{"compound": "NiAs-type PtSb", "method": "r²SCAN", "density [g/cm³]": 12.59, "energy above competing phases [meV/atom]": 12, "cohesive energy [eV/atom]": 4.54, "states at Fermi level [per eV per atom]": 0.45}